DFT results

Si–N bond-breaking reaction between HCl and Si(NH2)3-N(SiH3)2 (silicon nitride in the cluster approximation) under aqueous conditions, extra explicit H2O: 3, etchant: 1 mol/L, preassociated, pathway: direct, no adduct; ωB97M-V/SMD//B3LYP-D4 (remark: this method missed its lab check); electronic energy change on forming the reactant complex from the isolated reactants: -84.0 kJ mol⁻¹; electronic energy of the transition state relative to the separated reactants (Si-Cl forms and Si-N breaks): 2.0 kJ/mol; electronic energy of the product complex relative to the isolated reactants: -99.8 kJ mol⁻¹
surface reaction CH3OH(ads) + Br(ads) → CH3O(ads) + HBr(ads) on Mo(110) bearing 5.3 preadsorbed Br per nm², A = 1.12 nm²; harmonic transition-state theory on optB88-vdW//rev-vdW-DF2 (remark: the same calculation in rev-vdW-DF2 missed its lab check on clean surfaces' barriers; the layer rearranges into a higher form than its reference, and a lower one may exist); log10 of the forward rate coefficient in s⁻¹ per surface site at 200 °C, for unit coverages of the reactants: 0.3; log10 of the forward rate coefficient in s⁻¹ per surface site at 300 °C, for unit coverages of the reactants: 2.5; log10 of the forward rate coefficient in s⁻¹ per surface site at 400 °C, for unit coverages of the reactants: 4.0; log10 of the reverse rate constant in s⁻¹ at 300 °C, per site at unit coverages: 8.0
gaseous NiF(dmap)⁻, doublet, anion of: (1-dimethylamino-2-propoxo)fluoronickel; ωB97X-D3(BJ); d(Ni–F): 1.888 Å; d(Ni–O): 1.942 Å; d(Ni–N): 2.142 Å; angle subtended at Ni by F and N: 103 °; angle subtended at Ni by F and O: 171 °; angle subtended at Ni by N and O: 86 °
slab model of the orthorhombic Pca21 HfO2 (101) surface (free-standing, 8 cation layers), polar axis ∥ c, biaxial strain ε = -1.5%, 1 × (OH⁻ on the +P face, H⁺ on the −P face) added per 35 Å² surface cell; r2SCAN+rVV10 (remark: not checked against measurements); surface energy γ (mean of both faces, relative to the equally strained crystal and free H2O at 0 K): 1.50 J m-2; energy relative to the bulk monoclinic (P21/c) phase without strain and free H2O at 0 K: 478.3 meV per cation; E_rel of the parent bulk at equal strain (ref. unstrained bulk m-phase, P21/c): 65.0 meV per cation
diamond cubic silicon (Fd-3m), oxygen–nitrogen complex (O_i–N_i), charge -1, Cs symmetry, local vibrational mode: the 2nd highest of 5; PBEsol at r2SCAN's lattice; harmonic vibrational frequency (64-site supercell, single k-point): 948 1/cm
hydroxylated MgO (111) surface carrying 13.1 bridging OH per square nanometre, reaction OH* + CF3COOH → O2CCF3* + H2O (surface group's replacement), surface supercell of 0.91 nm²; r2SCAN+rVV10; Mg–O distance for the bond formed in the reaction, in the product: 2.22 Å
a free-standing (011) film of 8 cation layers cut from polar orthorhombic (Pca21) Hf0.5Zr0.5O2, polar axis c, Hf and Zr in alternate planes, with 1 × (OH⁻ added on the positive face and H⁺ added on the negative face) per 37 Å² cell; HSE06 on r2SCAN+rVV10 geometries (remark: not checked against measurements; sensitive to the arrangement of H; the k-mesh can miss a band edge); bulk-referenced electron affinity (positive polarization face): 2.52 eV; χ (bulk CBM, P⁻ surface): 1.09 eV
one fluorine atom introduced into the amorphous Ti35Si22N43 structure, in one cell, at the most stable site, with nearby atoms Ti 2.01, Ti 2.02, Si 2.32 Å away; r²SCAN (remark: a learned potential made the glass); wavenumber of the lowest of three localised fluorine modes in a rigid host: 194 1/cm; partial-Hessian vibrational frequency (only the F atom displaced, middle of three modes): 378 1/cm; highest of the three F vibrational frequencies with host atoms fixed: 437 1/cm
amorphous InGaZnO4, O atom (bonded to 1 In, 1 Ga and 2 Zn; 2.78 Å from the defect) at an O vacancy holding one H (charge -1; as H on metal; the missing O was bonded to 2 In and 2 Zn; nearest metals Zn at 1.6 Å, Zn at 2.2 Å, In at 2.3 Å, In at 2.6 Å and Zn at 3.1 Å); HSE06 on r2SCAN geometries (remark: such values missed their lab check; a learned potential made the glass; it may ionize in a larger cell; metals trap two of the electrons, and in HSE06 such forms are almost never as stable as charge +1; includes a lasting rearrangement of the glass; the sign means little, as η is near 1); NQCC C_Q for ¹⁷O: -3.04 MHz
isolated neutral Be–Ti atom pair, zero of energy at infinitely separated atoms, lowest electronic state obtained; scalar-relativistic ωB97M-V (remark: not checked against measurements); E_int at R = 0.3 Å: 876.8 eV; E_int at R = 0.35 Å: 603.3 eV; E_int at R = 0.4 Å: 430.3 eV; E_int at R = 0.45 Å: 317.5 eV; E_int at R = 0.5 Å: 241.1 eV; E_int at R = 0.6 Å: 146.4 eV
pristine TiN(100), O atom (bonded to H and O; donating an H bond to N) of intact adsorbed H2O2, adsorbate coverage of 0.86 per nm²; r2SCAN ΔSCF on r2SCAN+rVV10 geometries (remark: its lab check passed, but had no case like this; at best metastable, as a reacted form is lower); oxygen 1s electron binding energy below the Fermi level after calibration against a single experimental peak: 532.25 eV
dissociation of adsorbed MoCl2 into MoCl* and Cl* on Si-terminated t-MoSi2(112) (tetragonal); RPBE//rev-vdW-DF2; E_TS − E_IS, with the adsorbed reactant as initial state: 0.71 eV
amorphous oxide of In and Zn in the atomic ratio 1:2, O atom (bonded to 3 In and 1 Zn; 2.72 Å from the defect) at interstitial H (charge +1; as a hydroxyl; nearest metals Zn at 2.3 Å, Zn at 2.4 Å, In at 2.4 Å, Zn at 2.4 Å and In at 2.8 Å); r²SCAN (remark: such values missed their lab check; a learned potential made the glass); NQCC C_Q for ¹⁷O: -2.35 MHz; quadrupole asymmetry parameter η: 0.61
one W adatom on W(110) with substitutional Pb at x = 0.25 in the first atomic layer; r2SCAN+rVV10 (remark: the adatom is metastable, as it's lower once it enters or rearranges the surface; the added element's arrangement is assumed); closest W separation at the energetically most favourable adsorption site: 2.48 Å; adatom height at the lowest-energy site, relative to the outermost atom of the clean surface: 1.01 Å; Bader charge at the lowest-energy site: -0.20 e; size of the adatom's Hirshfeld spin moment at its lowest-energy binding site: 0.00 Bohr magnetons
TS for the gas-phase reaction of WF6 with SiH3OH to give W(OSiH3)F5 and HF, singlet path; second reactant: a molecular model of a lone silanol, in its smallest model; surface modeled: silica; ωB97X-D3(BJ); forming H–F bond length: 1.08 Å; Mayer bond order of the incipient H···F bond: 0.59
the transition state of the gas-phase ligand exchange WCl6 + SiH(CH3)3 → WHCl5 + SiCl(CH3)3, singlet path; ωB97X-D3(BJ); unsigned imaginary frequency ν_i: 111 1/cm; W–Si distance for the extra bond between the two reactants: 3.31 Å; Mayer bond order (MBO) of the additional W–Si bond linking the reactants: 0.14; net charge of the first reactant fragment from Hirshfeld population analysis: -0.17 e